Calculations on ZrO2 in the monoclinic P21/c phase, La substituting on 6.25% of cation sites and Cl on 3.12% of anion sites (zero pressure, one Zr30La2O62Cl2 SQS) with r2SCAN+rVV10 yield an effective coordination number of lanthanum of 6.4, an average bond length lav of La of 2.384 angstrom, an effective coordination number of zirconium of 6.6, an average bond length lav of Zr of 2.149 angstrom, an effective coordination number of oxygen of 3.4 and an average bond length lav of O of 2.154 angstrom.
With r2SCAN+rVV10, we obtain for monoclinic (P21/c) ZrO2 with La on 3.12% and Sc on 3.12% of cation sites and compensating vacancies on 1.56% of O sites (zero pressure, one Zr30LaScO63 SQS) an effective coordination number of lanthanum of 5.8, an average bond length lav of La of 2.364 angstrom, an effective coordination number of zirconium of 6.6, an average bond length lav of Zr of 2.139 angstrom, an effective coordination number of scandium of 6.6 and an average bond length lav of Sc of 2.160 angstrom.
Calculations on Hf0.5Zr0.5O2 in the monoclinic P21/c phase, La substituting on 3.12% of cation sites and H on 1.56% of anion sites (zero pressure, one Zr16Hf15LaO63H SQS) with r2SCAN+rVV10 yield an effective coordination number of lanthanum of 6.6, an average bond length lav of La of 2.330 angstrom, an effective coordination number of hafnium of 6.7, an average bond length lav of Hf of 2.127 angstrom, an effective coordination number of zirconium of 6.7 and an average bond length lav of Zr of 2.141 angstrom.